Calculated properties

Crystal  Space group  Method  Result
monoclinic Ga$_{3}$SiCN$_{3}$  Pm, No. 6  r2SCAN meta-GGA  formation enthalpy -0.6 eV atom⁻¹
rhombohedral Ag$_{4}$Pd$_{4}$Au$_{2}$Po$_{4}$Te$_{7}$  R$\bar{3}$m, No. 166  r²SCAN+rVV10  magnetic moment 0.0 μ_B/atom